crystal; system; method; remark; result
Si monovacancy near the interface between Si4O5N2 and Si(001); 3.4 Å into the Si from interface 1; TASK; "one site in one model; one charge is only metastable; a nearby site is lower; a lower state of another sort isn't counted; the same calculation in HSE06 missed its lab check"; thermodynamic charge-state transition energy (+2/+1) from the top of the silicon valence band -0.42 eV
H_i near the interfaces of Hf0.5Zr0.5O2 with a SiO2 interlayer on Si(001); 1.7 Å into the amorphous SiO2 from interface 2, the first interface of SiO2 with Hf0.5Zr0.5O2, bonded to 1 O at charge +1, bonded to 2 Hf at charge -1; HISS; "one site in one model; one charge is only metastable; the same calculation in HSE06 missed its lab check"; thermodynamic charge-state transition energy (+1/0) from the top of the silicon valence band 2.99 eV
H-decorated P_Si near the (001) Si–HfO2 interface; 8.5 Å into the Si from interface 1, the upper (001) face of Si against HfO2; TASK; "one site in one model; a metastable level in HSE06; the passivant doesn't stay bonded at the defect; the same calculation in HSE06 missed its lab check"; thermodynamic charge-state transition energy (+2/+1) from the top of the silicon valence band 0.08 eV
V_Si plus added H close to the interface between HfSiO4 and Si(001); 3.1 Å into the Si from interface 1, the upper (001) face of Si against HfSiO4; r2SCAN meta-GGA; "one site in one model; its depth differs with its charge; the same calculation in HSE06 missed its lab check"; thermodynamic charge-state transition energy (+1/0) from the top of the silicon valence band 0.11 eV
regular Si-Si bond with 2 added H in the interfacial region of SiO2 on Si(001); 0.2 Å into the amorphous SiO2 from interface 2; TASK; "one site in one model; one charge is only metastable; the passivant doesn't stay bonded at the defect; the defect moves or rebonds away from this site; its depth differs with its charge; the same calculation in HSE06 missed its lab check"; thermodynamic charge-state transition energy (+1/0) from the top of the silicon valence band -2.14 eV
Si monovacancy near the interface between Si3N4 and Si(001); 1.2 Å into the Si from interface 1; TASK; "one site in one model; one charge is only metastable; the defect moves or rebonds away from this site; includes a wider rearrangement of the stack; its rebonding leaves an atom further out short of a bond; the same calculation in HSE06 missed its lab check"; thermodynamic charge-state transition energy (+1/0) from the top of the silicon valence band -1.82 eV
oxygen vacancy (V_O) in the vicinity of the Al2O3/Si(001) interface; 1.0 Å into the amorphous Al2O3 from interface 2, the lower (001) face of Si against Al2O3, at a site bonded to 2 Al + 1 Si; TASK; "one site in one model; one charge is only metastable; a lower structure may be missing; the same calculation in HSE06 missed its lab check"; thermodynamic charge-state transition energy (+2/+1) from the top of the silicon valence band -0.29 eV